LC-ωPBE-D3(BJ)/SMD//B3LYP-D4 run on the aqueous cleavage of the Si-Si bond of SiF3-SiH2CH3 (a cluster model of carbon-doped silicon) by water, 3 further explicit waters, in pure water, associative path (remark: this method missed its lab check; a structure keeps a stray imaginary mode) finished: Gibbs energy of the product complex relative to the separated reactants (25 °C) = -89.2 kJ/mol
PBE0-D3(BJ)/SMD//B3LYP-D4 run on Nb–O bond cleavage in NbO(OH)2-ONbO(OH)2 (a cluster model of Nb2O5) by OH⁻ in aqueous solution, extra explicit H2O: 3, etchant: 1 mol/L, reaction type: hydrolysis (remark: this method missed its lab check; includes the metal's uptake of water; the metal may hold too few waters; forms with a further bridge, which can be much lower, were left out) finished: Gibbs energy of the product complex relative to the separated reactants (25 °C) = -37.5 kJ/mol
LC-ωPBE-D3(BJ)/SMD//B3LYP-D4 run on Si–Si bond breaking by F⁻ attack on SiF3-SiH2SiH3 in water (cluster model for Si), 3 extra explicit H2O, [etchant] = 1 M, associative pathway (remark: this method missed its lab check) finished: Gibbs energy of the product complex relative to the separated reactants (25 °C) = -114.6 kJ/mol
LC-ωPBE-D3(BJ)/SMD//B3LYP-D4 run on O–O-preserving pathway for Sn–N cleavage by H2O2(aq) in a SnF3-NHSn(OH)3 cluster representing the oxidized surface of tin nitride, microsolvated by 3 extra waters, 1 mol/L etchant, metal binds the entering ligand first (remark: this method missed its lab check; includes the metal's uptake of water; the metal may hold too few waters; forms with a further bridge, which can be much lower, were left out) finished: Gibbs energy of the product complex relative to the separated reactants (25 °C) = -172.5 kJ/mol
LC-ωPBE-D3(BJ)/SMD//B3LYP-D4 run on Si–O bond cleavage in SiF3-OSi(OH)3 (a cluster model of SiO2) by HF2⁻ in aqueous solution, no additional explicit H2O molecules, 1 mol/L etchant, associative route (remark: this method missed its lab check; with so few waters the separated reactants lie too high, so the etchant seems too reactive) finished: Gibbs energy of the product complex relative to the separated reactants (25 °C) = -40.9 kJ/mol
PBE0-D3(BJ)/SMD//B3LYP-D4 run on wet-etch step in which aqueous F⁻ breaks the Si-O bond of the SiO2 cluster model SiF3-OSi(OH)3, 1 extra explicit H2O, 1 M etchant, associative mechanism (remark: this method missed its lab check; with so few waters the separated reactants lie too high, so the etchant seems too reactive) finished: Gibbs energy of the product complex relative to the separated reactants (25 °C) = -64.3 kJ/mol
LC-ωPBE-D3(BJ)/SMD//B3LYP-D4 run on aqueous cleavage of the Si-O bond of Si-OH at a corner of the cage Si4O6, whose other corners bear H (a cluster model of SiO2) by HF, 3 extra explicit H2O, [etchant] = 1 M, associative pathway (remark: this method missed its lab check) finished: Gibbs energy of the product complex relative to the separated reactants (25 °C) = 33.9 kJ/mol
LC-ωPBE-D3(BJ)/SMD//B3LYP-D4 run on aqueous-phase acidic hydrolysis of the silicon–nitrogen bond by H3O⁺ in silicon nitride modeled as the Si(NH2)3-NH2 cluster, 1 extra explicit H2O, 1 M etchant, associative mechanism (remark: this method missed its lab check; with so few waters the separated reactants lie too high, so the etchant seems too reactive) finished: Gibbs energy of the product complex relative to the separated reactants (25 °C) = -164.1 kJ/mol